Calculated properties

| formula | symmetry | system | observed | theory | calculated band gap [eV] |
|---|---|---|---|---|---|
| monoclinic ordered Sn0.25Ge0.75Se | Pm, monoclinic | [010]–[001] shear strain: +1.12% | - | HSE06@PBE | 1.1 |
| wolframite-type MnWO4 | - | ferromagnetic order | - | PBE0 | 3.0 |
| trigonal PdNiAu2Sn4 | P-3m1, trigonal | under biaxial strain of +2.4% in the (0001) plane | - | DFT-PBEsol | 0.0 |
| tetragonal WPt3 | I4/mmm, tetragonal | - | - | DFT (r2SCAN) | 0.0 |
| rhombohedral ZnCl2 | R-3m, rhombohedral | - | - | HSE03 | 5.4 |
| trigonal Ga2InN3 | P3m1, trigonal | - | - | GW (G₀W₀@PBE) | 1.1 |
| Ba2Mn3As2O2 | I-4m2 | -2% uniaxial strain along [110] | - | DFT-PBE | 0.0 |
| orthorhombic TaNbO5 | Pmn21, orthorhombic | - | - | HSE06@PBE | 4.1 |
| trigonal Ga2AlAs3 | P3m1, trigonal | - | - | HSE06@PBE | 1.5 |
| monoclinic Zn2HfSiO6 | P21/c, monoclinic | - | - | HSE06@PBE | 5.2 |
| trigonal ordered Si0.5Ge0.5 | P3m1, trigonal | under biaxial strain of +1% in the (10-10) plane | Si0.5Ge0.5 (alloy, amorphous): optical gap 1.43 eV (film, hydrogenated a-Si,Ge:H, about 50 at.% Ge, magnetron sputtered, Tauc plot) | PBEsol0 | 1.5 |
| CaIrS2O | Cmcm | - | - | r²SCAN0 | 0.0 |
| triclinic WO3 | P1, triclinic | - | WO3 (phase not stated): band gap 2.6 eV (direct) | DFT (r2SCAN) | 2.9 |
| CsCl-type CsI | Pm-3m | - | band gap 6.4 eV | MS2 | 4.6 |
| orthorhombic Pb3HfTi2O9 | Pmm2, orthorhombic | - | - | hybrid DFT (HSE06) | 3.4 |
| trigonal ordered Si0.5Ge0.25Sn0.25 | P3m1, trigonal | biaxially strained by +2.4% in the (11-20) plane, cell otherwise fixed | - | DFT (r2SCAN) | 0.0 |